compound	symmetry	case	method	(0/−) charge transition level above the VBM [eV]	(0/−) charge transition level below the CBM [eV]	(−/2−) charge transition level above the VBM [eV]	(−/2−) charge transition level below the CBM [eV]
norsethite barium magnesium carbonate	R3̄c, No. 167	vanadium incorporated on the magnesium sublattice	r²SCAN with HSE06 band edges	5.58	0.70	5.89	0.39